tetragonal ordered Ba0.5Ca0.5O (space group P4/mmm, tetragonal)
functional: SevenNet-0 (machine-learned potential)
incompressibility: 82 GPa